DFT results

Calculations on LaYO$_{4}$(010) surface (Cm) (top layer LaYO$_{4}$, then LaYO$_{4}$) with r²SCAN yield a height of occupied surface states above the valence-band maximum (VBM) of 0.64 eV, an unoccupied surface-state depth (E$_{c}$ − E$_{ss}$) of 0.19 eV and a mean in-plane tensile surface stress of 1.3 N/m.
Calculations on theta-Al$_{2}$O$_{3}$(001) surface (top layer O, then Al) with r²SCAN yield a height of occupied surface states above the valence-band maximum (VBM) of 1.53 eV, an unoccupied surface-state depth (E$_{c}$ − E$_{ss}$) of 0.32 eV and a mean in-plane tensile surface stress of -1.0 N/m.
Calculations on Sr$_{6}$YRhB$_{6}$O$_{18}$(3$\bar{2}$$\bar{1}$2) surface (R$\bar{3}$) (top layer O, then O, O and O) with r²SCAN yield a height of occupied surface states above the valence-band maximum (VBM) of 1.07 eV, an unoccupied surface-state depth (E$_{c}$ − E$_{ss}$) of 0.95 eV and a mean in-plane tensile surface stress of 0.2 N/m.
Calculations on β-GaAgO$_{2}$(100) surface (top layer O, then Ga, AgO and AgGaO) with r²SCAN yield a height of occupied surface states above the valence-band maximum (VBM) of 0.66 eV and a mean in-plane tensile surface stress of 0.3 N/m.
Calculations on m-ZrO$_{2}$(001) surface (top layer O, then O and Zr) with r²SCAN yield a height of occupied surface states above the valence-band maximum (VBM) of 0.22 eV and a mean in-plane tensile surface stress of 3.0 N/m.
Calculations on Mn$_{2}$GeS$_{4}$(010) surface (Pnma) (top layer a half layer of Mn, then S) with r²SCAN yield a height of occupied surface states above the valence-band maximum (VBM) of 0.17 eV, an unoccupied surface-state depth (E$_{c}$ − E$_{ss}$) of 0.26 eV and a mean in-plane tensile surface stress of -0.2 N/m.
With r²SCAN, we obtain for YLaS$_{3}$(100) surface (P2$_{1}$/m) (top layer S, then Y (out of YS), S (out of YS) and LaS) a height of occupied surface states above the valence-band maximum (VBM) of 0.40 eV and a mean in-plane tensile surface stress of 0.3 N/m.
Calculations on Cs$_{3}$B$_{6}$H$_{12}$Se$_{4}$Br(11$\bar{2}$0) surface (P6$_{3}$mc) (top layer Cs, then 2 H and B$_{2}$H$_{2}$Se) with r²SCAN yield a height of occupied surface states above the valence-band maximum (VBM) of 0.43 eV, an unoccupied surface-state depth (E$_{c}$ − E$_{ss}$) of 0.70 eV and a mean in-plane tensile surface stress of -0.1 N/m.